the intermediate in the aqueous cleavage of the Si-C bond of Si(OH)3-CH3 (a cluster model of a low-k organosilicate) by OH⁻ (4 further explicit waters, etchant at 1 mol/L, associative path; at this point: adduct) was studied in ωB97M-V/SMD//B3LYP-D4, where its Wiberg bond index (WBI) for the Si-C bond to the departing group equals 0.76, its net atomic charge of the silicon centre from intrinsic atomic orbitals equals 1.76 e and its charge of the departing C atom in the intrinsic atomic orbital basis equals -0.92 e.